Computed values

Within r2SCANh, Ag8Hf4NbO4(PO4)7 (space group No. 1) is found to have a volume per atom of 14.5 Å³/atom.
Interstitial S in CaCu6O8 (space group Fm-3m) was studied in r2SCAN meta-GGA (remark: for that concentration alone, with the framework broken), where its E_b of one added S atom equals 0.48 eV.